r2SCAN meta-GGA predicts that an O atom (bonded to 4 In; 3.00 Å from the defect) at an O vacancy holding one H (charge -1; as H on metal; the missing O was bonded to 2 In, 1 Ga and 1 Zn; nearest metals Zn at 2.0 Å, Ga at 2.1 Å, In at 2.3 Å, In at 2.5 Å and In at 3.2 Å) in a-In–Ga–Zn–O with cation ratio In:Ga:Zn = 3:1:1 (remark: such values missed their lab check; a learned potential made the glass; it may ionize in a larger cell; metals trap two of the electrons, and in HSE06 such forms are almost never as stable as charge +1) has a nuclear quadrupole coupling constant C_Q of ¹⁷O of 2.84 MHz and an asymmetry parameter η of the electric field gradient tensor of 0.30.